Computed values

According to r²SCAN, LaTeF in P6<sub>3</sub>/mmc, no. 194 has a magnetic moment of 0.00 Bohr magnetons per atom.
According to r²SCAN, Li<sub>11</sub>TiP<sub>5</sub> in Cm, no. 8 has a magnetic moment of 0.00 Bohr magnetons per atom.
According to r²SCAN+U, AlVO<sub>4</sub> in P-1, no. 2 has a magnetic moment of 0.00 Bohr magnetons per atom.
According to r²SCAN, Y<sub>2</sub>Mo<sub>3</sub>Ge<sub>4</sub> in P2<sub>1</sub>/c, no. 14 has a magnetic moment of 0.00 Bohr magnetons per atom.